{"formula": "surface step RuO(OH)* + H* → RuO* + H₂O* on the (101̄1) face of ruthenium", "xc": "rev-vdW-DF2", "remark": "this method puts whole depositions too far uphill", "ΔE of reaction with adsorbates at infinite separation [eV]": 0.95}
{"formula": "reaction Mo(EtCp)2* → Mo(cyclo[C(CH2CH2)CHCHCHCH])(EtCp)* + H* on Mo(110)", "xc": "rev-vdW-DF2", "remark": "this method puts whole depositions too far uphill", "ΔE of reaction with adsorbates at infinite separation [eV]": -0.44}